First-principles data

GeSbTe3 (P2_1/m, no. 11), free-standing 2D crystal, 2L / SOGGA (remark: doubtful) / density of states within about 0.2 eV of the Fermi level 0.540 states/eV per atom
TaW2Mo, slab cut parallel to the (010) plane, ca. 11 Å thick, in the ordered crystal's own setting / DFT-PBEsol / density of states within about 0.2 eV of the Fermi level 0.641 states/eV per atom
Ti2WRh, slab cut parallel to the (110) plane, about 9 Å thick, with chromium in place of the outermost titanium / DFT-HSE06 / density of states within about 0.2 eV of the Fermi level 0.416 states/eV per atom / spin polarisation near the Fermi level 12.24 % / largest spin moment on one atom 3.173 μB
Nb4InC2Bi (P-6m2) / DFT-HSE06 / density of states within about 0.2 eV of the Fermi level 0.351 states/eV per atom
NbSn3S8 (C2/m, no. 12), free-standing 2D crystal, layer count 1 / optB88-vdW / density of states within about 0.2 eV of the Fermi level 0.191 states/eV per atom
U2Ni2Sn (P4/mbm, no. 127) / HISS / density of states within about 0.2 eV of the Fermi level 0.656 states/eV per atom / spin polarisation near the Fermi level 16.30 % / largest spin moment on one atom 1.837 μB
Ni2AuAgSn4(010) surface (C2/m, no. 12), film thickness 4.1 Å / DFT-HSE06 (remark: doubtful) / density of states within about 0.2 eV of the Fermi level 0.422 states/eV per atom
TaRu, slab cut parallel to the (010) plane, about 10 Å thick, with cobalt in place of the outermost ruthenium / DFT-PBEsol / density of states within about 0.2 eV of the Fermi level 1.106 states/eV per atom / spin polarisation near the Fermi level 1.01 % / largest spin moment on one atom 0.732 μB
Ti3Ru(110) surface (Fm-3m, no. 225), film thickness 4.4 Å / DFT-HSE06 / density of states within about 0.2 eV of the Fermi level 0.535 states/eV per atom / spin polarisation near the Fermi level -21.55 % / largest spin moment on one atom 1.571 μB
HfZrSn(001) surface (P4/nmm, no. 129), film thickness 7.9 Å / HSE03 / density of states within about 0.2 eV of the Fermi level 0.471 states/eV per atom
Sr2IrGa2 (C2/m) / DFT-r2SCAN / density of states within about 0.2 eV of the Fermi level 0.605 states/eV per atom / shear modulus (Hill average) 17.42 GPa / Young's modulus (Hill average) 46.47 GPa / Poisson's ratio (Hill average) 0.334 / longitudinal speed of sound in a polycrystal 3.262 km/s / transverse speed of sound in a polycrystal 1.629 km/s
Ta2Rh3(100) surface (Fdd2, no. 43), film thickness 9.4 Å / vdW-DF-cx / density of states within about 0.2 eV of the Fermi level 0.930 states/eV per atom